Simulation summary

formula & space group & case & theory & remark & result \\
\hline
intermetallic Ta$_{15}$Ru & Pm$\bar{3}$m & neutral tantalum vacancy (site 3 of 4), 32-atom cell & SG4 & - & N(E) within ~0.4 eV of E$_{F}$ 1.133 states/eV per atom \\
CsB$_{3}$H$_{8}$ (cesium octahydrotriborate) & Cmcm & neutral boron vacancy (5-fold site), 72-atom cell & PBEsol & doubtful: the result may have an error that comes from the set-up or the analysis & average outward displacement of the defect's nearest neighbors -0.524 Å \\
Ru$_{2}$OsP$_{12}$ (ruthenium osmium phosphide) & P1 & - & HSE06 & - & median energy of optical excitations 5.072 eV \\
ScGe2 & Cmcm & (100) surface, 7.7 Å film & HSE06 & - & N(E) within ~0.2 eV of E$_{F}$ 0.442 states/eV per atom \\
intermetallic WPdNi$_{6}$ & P4/mmm & neutral palladium vacancy, 32-atom cell, from the pure elements & PBEsol & - & formation energy 1.75 eV \\
Mg$_{2}$HgZn$_{2}$Se$_{5}$ (magnesium mercury zinc selenide) & Cm & neutral selenium vacancy (next to 3 Hg and 1 Mg), 30-atom cell & PBEsol & - & theoretical largest gap near E$_{F}$ 1.075 eV; theoretical electronic gap between occupied and empty levels 1.075 eV \\
intermetallic NiSn & P6/mmm & (10$\bar{1}$1)-oriented surface, 8.3 Å film & SevenNet-0 (machine-learned potential) & - & surface energy 1.03 J/m2 \\
LaAuO$_{3}$ (lanthanum gold oxide) & P2$_{1}$/m & neutral copper in an interstitial position, 30-atom cell, from the pure elements & MACE-MPA-0 (machine-learned potential) & - & formation energy 1.38 eV \\
intermetallic Pd$_{2}$Au$_{6}$Al & C2/m & - & PET-OMat-S (machine-learned potential) & - & min. optical phonon freq. at Γ (imag. as negative) 32.90 cm-1 \\
intermetallic FeCoSn$_{4}$ & I422 & (100)-oriented surface, 6.3 Å film & PET-OMat-S (machine-learned potential) & - & surface energy 0.65 J/m2 \\
GaAl$_{2}$P$_{3}$ (gallium aluminum phosphide) & P6$_{3}$mc & - & MN12-SX & - & theoretical largest gap near E$_{F}$ 2.188 eV; theoretical electronic gap between occupied and empty levels 2.188 eV \\
Ge$_{3}$SiC$_{4}$ & Cm & - & HSE06 & doubtful: it includes the strain energy of another functional's geometry & ΔH$_{f}$ 0.71 eV atom⁻¹ \\